When an ordered monolayer of the phosphonic acid C6H7O3P (R-PO(OH)2 → RPO3H* + H*, R = phenyl, H* on a surface anion) on clean monoclinic HfO₂(1̄11) is calculated with rev-vdW-DF2 (remark: not checked against measurements; a small difference, which magnifies errors; at one density or more, a proton has passed between the heads, so the equation gives their average form; at one density or more, protons moved, so the layer isn't quite the equation's product), the reaction energy ΔEr per molecule inserted into the monolayer (from 2.29 to 4.58 molecules/nm², negative if downhill) is -1.9 eV.